DFT results

compound	space group	system	functional	remark	result	observed
rhombohedral NiFe4	R-3m	at a pressure of 6 GPa	PBE	doubtful	electronic density of states near the Fermi level (within about 0.2 eV) 1.460 states/eV per atom; spin polarisation of the electronic states near the Fermi level 2.57 %; maximum local spin moment 1.933 μB	-
trigonal TaSn4Ge3	P3m1	-	rSCAN	-	electronic density of states near the Fermi level (within about 0.2 eV) 0.562 states/eV per atom	-
monoclinic ordered IrGe0.25Si0.75	Pm	-	LAK	-	electronic density of states near the Fermi level (within about 0.2 eV) 0.442 states/eV per atom	-
orthorhombic NbTiO4	Cmmm	[010]–[001] shear strain: +3.38%	r2SCAN	-	electronic density of states near the Fermi level (within about 0.2 eV) 0.584 states/eV per atom	-
Sr2NiCoO6	P4/mmm	-3.6% biaxial strain in the (100) plane	PBEsol	-	electronic density of states near the Fermi level (within about 0.2 eV) 0.816 states/eV per atom; spin polarisation of the electronic states near the Fermi level -75.33 %; maximum local spin moment 1.735 μB; strain energy per atom 28.32 meV/atom; mean in-plane stress σ∥ (positive = tensile) -11.85 GPa	-
MoPtS4	P-6m2	-	PBEsol	-	electronic density of states near the Fermi level (within about 0.2 eV) 0.513 states/eV per atom	-
rhombohedral IrPd	R-3m	+1.2% (0001) biaxial strain	r2SCAN	doubtful: the average over energy may be far from the value at the Fermi level itself, and can even change the other way	electronic density of states near the Fermi level (within about 0.2 eV) 1.176 states/eV per atom	-
trigonal AgNi2Co3	P-3m1	-	PBE	-	electronic density of states near the Fermi level (within about 0.2 eV) 1.163 states/eV per atom; spin polarisation of the electronic states near the Fermi level -71.86 %; maximum local spin moment 1.835 μB	-
HfZrN2	P-6m2	-1.5% uniaxial strain along [1-100]	PBEsol	-	electronic density of states near the Fermi level (within about 0.2 eV) 0.262 states/eV per atom; strain energy per atom 3.883 meV/atom; axial stress under uniaxial loading (tensile positive) -7.085 GPa	-
Pd4SiGe	P-6m2	-	PBE	-	electronic density of states near the Fermi level (within about 0.2 eV) 0.485 states/eV per atom	-
trigonal SnInCuAu2	P3m1	ε_biax = -4.5% in the (11-20) plane, all other strains zero	revPBE	-	electronic density of states near the Fermi level (within about 0.2 eV) 0.268 states/eV per atom	-
orthorhombic Sn2Ag3Au3	Pmm2	at a pressure of 10 GPa	MS2	-	electronic density of states near the Fermi level (within about 0.2 eV) 0.306 states/eV per atom	-
FePd	R-3m	-	PBE	-	electronic density of states near the Fermi level (within about 0.2 eV) 0.909 states/eV per atom; mean magnitude of the group velocity on the Fermi surface 3.709 10⁵ m/s; spin polarisation of the electronic states near the Fermi level -68.99 %; maximum local spin moment 2.950 μB	FePd (CuAu (L1_0) type, ordered, P4/mmm): ordered moment 2.9 μB (for Fe, extrapolated to 0 K, neutron diffraction and magnetization)
orthorhombic NbTi2N3	Immm	-	AM05	-	electronic density of states near the Fermi level (within about 0.2 eV) 0.400 states/eV per atom	-
trigonal cobalt disilicide	P-3m1	at the lattice parameters of CoGe2	WC	-	electronic density of states near the Fermi level (within about 0.2 eV) 0.702 states/eV per atom; maximum local spin moment 0.000 μB	-
hexagonal Cu5La	P6/mmm	at the lattice parameters of LaCo5	MS2	-	electronic density of states near the Fermi level (within about 0.2 eV) 0.618 states/eV per atom	-
tetragonal NiCo2Si6	I4/mmm	+1.6% (110) biaxial strain	vdW-DF2	-	electronic density of states near the Fermi level (within about 0.2 eV) 0.304 states/eV per atom; strain energy per atom 3.446 meV/atom; mean in-plane stress σ∥ (positive = tensile) 2.357 GPa	-
trigonal InB2PAs2	P3m1	-	PBEsol	-	electronic density of states near the Fermi level (within about 0.2 eV) 0.133 states/eV per atom	-
CuRuCoNi	F-43m	-	PBEsol	doubtful	electronic density of states near the Fermi level (within about 0.2 eV) 1.293 states/eV per atom; spin polarisation of the electronic states near the Fermi level -39.24 %	-
cubic ZrCrF6	Fm-3m	-	PBE	-	electronic density of states near the Fermi level (within about 0.2 eV) 0.518 states/eV per atom; spin polarisation of the electronic states near the Fermi level 100 %; maximum local spin moment 3.660 μB	-
cubic Pd3Li	Pm-3m	-	LDA (VWN)	-	electronic density of states near the Fermi level (within about 0.2 eV) 0.899 states/eV per atom; mean magnitude of the group velocity on the Fermi surface 3.277 10⁵ m/s	-
rhombohedral Al2PBi	R3m	-0.75% (11-20) biaxial strain	PBE	-	electronic density of states near the Fermi level (within about 0.2 eV) 0.049 states/eV per atom; strain energy per atom 1.047 meV/atom; mean in-plane stress σ∥ (positive = tensile) -0.847 GPa	-
CdBe4Au3	R3	-	PBEsol	-	electronic density of states near the Fermi level (within about 0.2 eV) 0.181 states/eV per atom	-
rhombohedral CdSnSbBi	R3m	-0.75% (0001) biaxial strain	PBE+SOC	-	electronic density of states near the Fermi level (within about 0.2 eV) 0.149 states/eV per atom	-
CsCl-type AgMg	-	-	PBE+SOC	-	electronic density of states near the Fermi level (within about 0.2 eV) 0.277 states/eV per atom; mean magnitude of the group velocity on the Fermi surface 12.67 10⁵ m/s	-
hexagonal close-packed magnesium metal	-	under uniaxial strain of +2.25% in the [11-20] direction, other dimensions fixed	LDA	-	electronic density of states near the Fermi level (within about 0.2 eV) 0.418 states/eV per atom; axial stress under uniaxial loading (tensile positive) 1.106 GPa	-
orthorhombic ZnCuCdTe3	Imm2	under uniaxial strain of +1% in the [010] direction	PBEsol	-	electronic density of states near the Fermi level (within about 0.2 eV) 0.442 states/eV per atom; strain energy per atom 0.342 meV/atom; axial stress under uniaxial loading (tensile positive) 0.386 GPa	-
CaBiI	Fmmm	-	PBE	-	electronic density of states near the Fermi level (within about 0.2 eV) 0.297 states/eV per atom	-
trigonal Sn2SbAuTe5	P3m1	-	optB88-vdW	-	electronic density of states near the Fermi level (within about 0.2 eV) 0.528 states/eV per atom	-
cubic PbMgLi2	Fm-3m	at the lattice parameters of Li2CdPb	PBEsol	-	electronic density of states near the Fermi level (within about 0.2 eV) 0.245 states/eV per atom; mean magnitude of the group velocity on the Fermi surface 8.555 10⁵ m/s	-
rhombohedral ordered Ge0.125Si0.875	R3	-4.5% (0001) biaxial strain	PBEsol	-	electronic density of states near the Fermi level (within about 0.2 eV) 0.177 states/eV per atom; strain energy per atom 44.87 meV/atom; mean in-plane stress σ∥ (positive = tensile) -8.846 GPa	-
cubic AlAu	Fd-3m	-	revPBE	-	electronic density of states near the Fermi level (within about 0.2 eV) 0.498 states/eV per atom; mean magnitude of the group velocity on the Fermi surface 8.748 10⁵ m/s	-